Calculated properties

Trihydrido(trimethylamine)aluminium adsorbed on NH$_{2}$/NH-terminated amorphous Si$_{3}$N$_{4}$ (4.3 NH$_{2}$/nm², 4.3 NH/nm²) (1.16 nm² cell) was studied in r2SCAN+rVV10 (remark: one patch of a glass that a learned potential made; the slab has a lower form), where its nearest-neighbor distance from the molecule's Al to surface N equals 2.13 Å, its maximum Al-N bond elongation upon adsorption equals 9 % and its Q$_{Bader}$(adsorbate) equals 0.04 e.